Calculated properties

| Crystal | Symmetry | Case | Theory | Remark | Result | observed |
|---|---|---|---|---|---|---|
| ZnSnS | C2/m | - | r²SCAN+rVV10 | - | energy of formation -0.56 eV per atom | - |
| CaCuZnMnSe4 | P4/nmm, no. 129 | - | r2SCAN | - | volume 22.1 Å³ per atom | - |
| Ni3Ga2As | Pnma | - | a search for other structures (r²SCAN, from learned potentials' guesses) | - | height above the crystal of the lowest other structure that a search finds -13 meV per atom | - |
| Mn$_5$AgAs$_2$ | P2/c | - | r²SCAN+rVV10 | - | density 7.24 g/cm³; energy above competing phases 50 meV/atom; cohesive energy 3.56 eV/atom; states at Fermi level 0.43 per eV per atom | - |
| beta-CuI | P-3m1 | - | r²SCAN+rVV10 | - | density 6.04 g/cm³; cohesive energy 2.97 eV/atom | CuI (F-43m): cohesive energy = 2.65 eV per atom; CuI (marshite, γ, sphalerite type, F-43m): density = 5.68 g/cm³ |
| SiI$_4$ | Pbcn | - | HSE06 | - | calculated least direct gap 3.68 eV | - |
| Ga$_2$O$_2$(SeO$_3$) | P-1 | - | r²SCAN+rVV10 | - | density 4.93 g/cm³; energy above competing phases 37 meV/atom; cohesive energy 4.47 eV/atom | - |
| Ni2O(SO4)2·9H2O | P1 | - | HSE06+D3 | the magnetic order is undecided | net moment 0.05 μB per atom | - |
| MnFe$_2$B | Pnma | - | PBEsol | - | volume 9.2 Å³ per atom | - |
| FeAlB | Cmcm | - | r2SCAN | - | density 5.16 g/cm³; energy above competing phases 95 meV/atom; cohesive energy 5.00 eV/atom; states at Fermi level 0.23 per eV per atom | - |
| Li$_3$AlCrO$_5$ | Pna2$_1$ | - | r²SCAN+U | - | volume 10.3 Å³ per atom | - |
| Mo$_2$O$_5$ | Pnna | - | r²SCAN+U | - | energy of formation -1.90 eV per atom | - |
| Th$_5$Co$_9$Si$_{11}$ | I-4 | - | r2SCAN | - | largest atomic moment 0.91 μB; magnetisation 0.20 T; size of the spin polarisation at Fermi level 12 %; lead of parallel spins over the best other order 8 meV per magnetic atom | - |
| BaV$_3$Rh$_5$ | Cmcm | - | r2SCAN | - | volume 17.9 Å³ per atom | - |
| CaCuO$_2$ | C2 | - | r²SCAN+U | - | density 4.16 g/cm³; energy above competing phases 180 meV/atom | - |
| Fe$_3$Ga$_4$Ge$_3$ | Im-3m | - | r2SCAN | - | energy of formation 0.14 eV per atom | - |
| PtVSbS$_6$ | P-1 | - | r²SCAN+rVV10 | - | largest atomic moment 1.55 μB; lead of parallel spins over the best other order -55 meV per magnetic atom | - |
| MoCr2Al8 | C2/m | (112) surface | r2SCAN | - | surface energy 1.49 J/m² | - |
| Cs$_3$RbCr$_3$GeBr$_6$Cl$_6$ | R-3m | - | r²SCAN+rVV10 | - | volume 28.1 Å³ per atom | - |
| Mn$_4$PtAl$_2$B$_4$O$_{12}$ | I-42m | - | r²SCAN+U | - | density 4.36 g/cm³; energy above competing phases 71 meV/atom | - |
| Zr$_2$O | Pnnm | - | r2SCAN | - | energy of formation -1.96 eV per atom | - |
| orthorhombic TeF$_6$ | - | - | HSE06 | - | calculated band gap 7.16 eV | - |
| Ag$_2$Zn$_3$O$_4$ | P3m1 | - | r2SCAN | - | calculated band gap 0.00 eV | - |
| Gd$_3$In$_5$O$_{12}$ | P-6m2 | - | r2SCAN | - | volume 14.7 Å³ per atom | - |